First-principles data

HSE06 with spin-orbit coupling gives K<sub>2</sub>CuAs (Cmcm) a theoretical band gap of 1.83 eV.
rev-vdW-DF2 gives chlorotrifluoromethane (CClF<sub>3</sub>) (Cmc2<sub>1</sub>) a volume of 17.0 Å³/atom.